- orthorhombic Zr3Rh4Ge4 (space group Immm): DFT-r2SCAN average Bader charge of Zr 1.65 e, average Bader charge of Rh -0.81 e, average Bader charge of Ge -0.43 e
- triclinic C10H26Co3N4O20P4 (space group P-1): r2SCAN+U+rVV10 average Bader charge of N -1.33 e, average Bader charge of H 0.43 e, average Bader charge of Co 1.48 e, average Bader charge of C 0.31 e, average Bader charge of P 3.64 e, average Bader charge of O -1.40 e